Calculated properties

| Compound | Space group | Functional | Remark | Highest phonon wavenumber at q = 0 (without LO–TO splitting) [1/cm] |
|---|---|---|---|---|
| TlAcI | R-3m | r2SCAN+rVV10 | without LO-TO splitting | 127 |
| In2GaF5 | P4/mmm | DFT-r2SCAN | has imaginary modes; without LO-TO splitting | 505 |
| Ag2TaSbO6 | Fm-3m | DFT-r2SCAN | has imaginary modes; without LO-TO splitting | 931 |
| monoclinic TaS3 | P2_1/m | r2SCAN+rVV10 | without LO-TO splitting | 508 |
| Mg(AsF6)2 | P-1 | r2SCAN+rVV10 | without LO-TO splitting | 775 |
| Bi2ScO4Cl | P4/mmm | DFT-r2SCAN | has imaginary modes; without LO-TO splitting | 578 |
| RbCO2N5 | Cc | DFT-r2SCAN | without LO-TO splitting | 1551 |
| Mg2CrSbO6 | P2_1/m | r2SCAN+U | has imaginary modes; without LO-TO splitting | 751 |
| Ag2SnCl6 | R-3 | r2SCAN+rVV10 | without LO-TO splitting | 297 |
| Ag3(SeO4)F | P-43m | DFT-r2SCAN | without LO-TO splitting | 813 |
| BiCrF6 | R-3 | r2SCAN+U | without LO-TO splitting | 576 |
| PrCrTeO6 | P-31c | r2SCAN+U | without LO-TO splitting | 735 |
| Cr2ZrO8 | P-3m1 | r2SCAN+rVV10 | has imaginary modes; without LO-TO splitting | 1057 |
| Ag2AlBSe4 | I-4 | DFT-r2SCAN | without LO-TO splitting | 537 |
| La2NiPtO6 | P21/c | r2SCAN+U | without LO-TO splitting | 635 |
| RuC4O4F6 | P-1 | r2SCAN+rVV10 | without LO-TO splitting | 1638 |